Simulation summary

A B atom (bonded to 3 H, and to O of the surface) of intact adsorbed BH3 on OH-terminated α-cristobalite SiO2(101) bearing 4.9 single Si–OH groups per square nanometer (adsorbate coverage of 0.61 per nm²) was studied in r2SCAN ΔSCF on r2SCAN+rVV10 geometries (remark: its lab check passed, but had no case like this), where its B 1s core-electron binding energy (CEBE) from the adsorbate-free substrate's vacuum level on a scale anchored to one measured line equals 194.90 eV.